Computed values

crystal  space group  case  method  remark  nearest-neighbour V–O distance, charge state +3 [angstrom]  Δr(V) from the lattice site, q = +3 [angstrom]  nearest-neighbour V–O distance, charge state +1 [angstrom]  Δr(V) from the lattice site, q = +1 [angstrom]  nearest-neighbour V–O distance, charge state 0 [angstrom]  Δr(V) from the lattice site, q = 0 [angstrom]
tetragonal BaTiO3  P4mm  vanadium (V, which isn't a vacancy) on Ba's site  DD-RSH-CAM  the perfect host is probably unstable at 0 K  1.53  1.26  1.94  1.12  2.00  0.88